Simulation summary

formula	space group	case	functional	remark	formation enthalpy [eV]
Sn4SiGe5	Cm	neutral Si-on-Sn antisite (site 2 of 4), 30-atom cell, from the pure elements	optPBE-vdW	doubtful: it includes the strain energy of another functional's geometry	-0.10
YCu3Al2	P6/mmm	neutral antisite copper on the aluminum sublattice, 36-atom cell, chemical potentials of the pure elements	DFT-r2SCAN	-	0.72